Simulation summary

Compound, Space group, System, Theory, Remark, Result
HfZrO4, Pc, "Co on Hf's site, polar orthorhombic phase, Hf and Zr in alternate (001) planes, charge -3, spin 1, about C1 symmetry, nucleus: O with 1 Hf at 2.08 Å, 2 Zr at 2.11 to 2.17 Å and 1 Co at 2.35 Å, 2.35 Å from the atom with the most spin", r²SCAN on HSE06 geometries, -, quadrupole coupling eQVzz/h of ¹⁷O 1.17 MHz; net spin on the atom (in its Voronoi cell) 0.018 electrons
monoclinic zirconium(IV) oxide, -, "Zr-site Tc, charge +2, spin 1/2, about C1 symmetry, nucleus: O with 1 Tc at 1.81 Å and 2 Zr at 2.27 to 2.28 Å, 1.81 Å from the atom with the most spin", r²SCAN on HSE06 geometries, -, quadrupole coupling eQVzz/h of ¹⁷O 5.03 MHz; net spin on the atom (in its Voronoi cell) 0.040 electrons
α-aluminum(III) oxide, -, "complex formed by O-site Cl and Al-site Ge, charge +1, spin 1/2, about C1 symmetry, nucleus: O with 3 Al at 1.85 to 2.01 Å and 1 Ge at 2.18 Å, 2.18 Å from the atom with the most spin", r²SCAN on HSE06 geometries, "this charge is never the stable one; the sign means little, as η is near 1", quadrupole coupling eQVzz/h of ¹⁷O -1.82 MHz
periclase (magnesium monoxide), -, "complex formed by Mg-site Ga and a H interstitial, charge +1, spin 1/2, about C4v symmetry, nucleus: O with 5 Mg at 2.11 to 2.20 Å and 1 Ga at 2.12 Å, 2.56 Å from the atom with the most spin, mean of 4 alike", r²SCAN on HSE06 geometries, this charge is never the stable one, quadrupole coupling eQVzz/h of ¹⁷O -1.86 MHz; net spin on the atom (in its Voronoi cell) 0.078 electrons
rutile TiO2, P42/mnm, "Ir on Ti's site, charge 0, spin 1/2, about C2h symmetry, nucleus: O with 3 Ti at 1.95 to 1.98 Å, 4.08 Å from the atom with the most spin, mean of 4 alike", r²SCAN on HSE06 geometries, -, quadrupole coupling eQVzz/h of ¹⁷O 1.35 MHz; net spin on the atom (in its Voronoi cell) 0.002 electrons
zirconium(IV) silicate, No. 141, "complex formed by Zr-site La and an O-site vacancy, charge 0, spin 1/2, about Cs symmetry, nucleus: O with 1 Si at 1.61 Å and 2 Zr at 2.22 to 2.26 Å, 1.61 Å from the atom with the most spin", r²SCAN on HSE06 geometries, this charge is never the stable one, quadrupole coupling eQVzz/h of ¹⁷O 3.26 MHz; net spin on the atom (in its Voronoi cell) 0.088 electrons
monoclinic HfO2, P21/c, "Sn on Hf's site next to Sn on Hf's site, charge -1, spin 1/2, about C1 symmetry, nucleus: O with 3 Hf at 2.12 to 2.20 Å and 1 Sn at 2.36 Å, 2.36 Å from the atom with the most spin", r²SCAN on HSE06 geometries, "this charge is never the stable one; the sign means little, as η is near 1", quadrupole coupling eQVzz/h of ¹⁷O -0.83 MHz
hexagonal lanthanum sesquioxide, No. 164, "La-site Sb, charge -1, spin 1/2, about Cs symmetry, nucleus: O with 5 La at 2.43 to 2.82 Å, 2.8 Å from the atom with the most spin", r²SCAN on HSE06 geometries, "this charge is never the stable one; the sign means little, as η is near 1", quadrupole coupling eQVzz/h of ¹⁷O 0.33 MHz
InGaZnO4, P2/m, "Co on Ga's site, Ga and Zn ordered in rows, charge -1, spin 3/2, about Cs symmetry, nucleus: O with 1 Ga at 1.85 Å, 2 Zn at 1.95 to 2.19 Å and 1 Co at 2.02 Å, 2.02 Å from the atom with the most spin, mean of 2 alike", r²SCAN on HSE06 geometries, -, quadrupole coupling eQVzz/h of ¹⁷O 3.73 MHz; net spin on the atom (in its Voronoi cell) 0.057 electrons
alpha-quartz silicon(IV) oxide, No. 154, "complex formed by Si-site Mg and a Cu interstitial, charge +2, spin 3/2, about C1 symmetry, nucleus: O with 1 Si at 1.62 Å, 1 Mg at 1.91 Å and 1 Cu at 1.92 Å, 3.24 Å from the atom with the most spin", DD-PBE0 on HSE06 geometries, "the sign means little, as η is near 1", quadrupole coupling eQVzz/h of ¹⁷O -3.65 MHz